When Mg2Zn2TeS3 (space group P-4m2) is calculated with DFT-r2SCAN, the volume is 23.3 Å³/atom.
When Ba4PdPt3Si4 (space group P-6m2) is calculated with DFT-r2SCAN, the volume is 25.7 Å³/atom.